Computed values

compound & functional & remark & result \\
\hline
amorphous Si40Se52S8 & r²SCAN with HSE06's shift & a learned potential made the glass; this method failed a lab check: Tauc gap, between like materials & calculated Tauc-plot optical bandgap 2.38 eV \\
glassy Si$_{0.56}$La$_{0.3}$Mg$_{0.08}$K$_{0.06}$O$_{1.68}$ & r²SCAN with HSE06's shift & a learned potential made the glass & index of refraction at 633 nm 1.690 \\
amorphous Fe60B26Co14 & r²SCAN & a learned potential made the glass & mass density 7.378 g cm⁻³; CN_avg 12.0; average bond length 2.427 Å; formation energy -0.00865 eV/atom \\
glassy Ge$_{18}$P$_7$Te$_{75}$ & r²SCAN+rVV10 & a learned potential made the glass & mass density 5.364 g cm⁻³; E 20.1 GPa; CN_avg 2.55; average bond length 2.686 Å; formation energy 0.0936 eV/atom \\
glassy Al$_{0.54}$Hf$_{0.46}$O$_x$N$_y$ (N/(N+O) = 0.44) & r²SCAN & a learned potential made the glass & ε(0) 16.0 \\
glassy Hf$_{0.59}$Al$_{0.41}$O$_x$N$_y$ (N/(N+O) = 0.19) & r²SCAN & a learned potential made the glass & ε(0) 16.7 \\
amorphous Zr51Y49 & r²SCAN & a learned potential made the glass & mass density 5.360 g cm⁻³; CN_avg 12.0; average bond length 3.381 Å; formation energy 0.173 eV/atom \\
amorphous Zr34Si26Hf23Ba17 oxynitride with 29% N & r²SCAN+rVV10 & a learned potential made the glass & mass density 5.849 g cm⁻³; E 109 GPa; ⟨CN_cation⟩ 5.82; average bond length 2.228 Å; formation energy -2.85 eV/atom \\
amorphous Ge20Si14Se42Te24 & r²SCAN+rVV10 & a learned potential made the glass & mass density 4.286 g cm⁻³; E 17.1 GPa; CN_avg 2.67; average bond length 2.442 Å; formation energy -0.187 eV/atom \\
amorphous Al50Si38La12 oxide & a learned potential & - & mass density 3.102 g cm⁻³; number density 74.03 atoms/nm³; ⟨CN_cation⟩ 4.531 \\
glassy Hf$_{0.46}$Zr$_{0.34}$Mg$_{0.12}$Sr$_{0.08}$O$_x$N$_y$ (N/(N+O) = 0.06) & r²SCAN+rVV10 & a learned potential made the glass & mass density 7.180 g cm⁻³; E 135 GPa; ⟨CN_cation⟩ 6.27; average bond length 2.161 Å; formation energy -3.48 eV/atom \\
(ZnO)0.795(In2O3)0.151(Al2O3)0.054 glass & r²SCAN with HSE06's shift & a learned potential made the glass & index of refraction at 633 nm 2.049 \\
glassy Al$_{0.74}$Y$_{0.18}$Hf$_{0.08}$O$_{1.54}$ & r²SCAN+rVV10 & a learned potential made the glass & mass density 4.259 g cm⁻³; E 146 GPa; ⟨CN_cation⟩ 5.03; average bond length 1.963 Å; formation energy -3.40 eV/atom \\
glassy Ge$_{44}$S$_{14}$Se$_{18}$Te$_{24}$ & r²SCAN+rVV10 & a learned potential made the glass & mass density 4.739 g cm⁻³; E 25.6 GPa; CN_avg 2.86; average bond length 2.528 Å; formation energy -0.0733 eV/atom \\
glassy Hf$_{0.64}$Si$_{0.36}$O$_x$N$_y$ (N/(N+O) = 0.44) & r²SCAN+rVV10 & a learned potential made the glass & mass density 7.650 g cm⁻³; E 156 GPa; ⟨CN_cation⟩ 5.27; average bond length 2.021 Å; formation energy -2.53 eV/atom \\
glassy Si$_{0.9}$Mg$_{0.1}$O$_x$N$_y$ (N/(N+O) = 0.27) & HSE06 & a learned potential made the glass & calculated gap with tail states 4.69 eV \\